| crystal | space group | theory | EFG Vzz (Ca) [×10²¹ V/m²] | (Vxx − Vyy)/Vzz at the Ca site | magnitude of e²qQ/h at the Ca site [MHz] | highest ν_NQR(Ca) [MHz] | EFG Vzz (Y) [×10²¹ V/m²] | (Vxx − Vyy)/Vzz at the Y site |
|---|---|---|---|---|---|---|---|---|
| Ca-Y-Ni compound CaY₂Ni₉ | R-3m, #166 | r²SCAN | 3.03 | 0.00 | 2.99 | 0.641 | 1.23 | 0.00 |